Computed values

compound & space group & method & energy of mixing from LaP and LaSb in the Fm-3m structure [meV/atom] \\
\hline
ordered LaSb0.5P0.5 & #123 & GGA-PBE & 92.55 \\